{"compound": "MnFePd4Al8", "space_group": "P2/m", "method": "LAK", "remark": "doubtful: it includes the strain energy of another functional's geometry", "enthalpy of mixing ΔH_mix from the R-3m end members MnPd2Al4 and FePd2Al4 [meV per atom]": -14.00}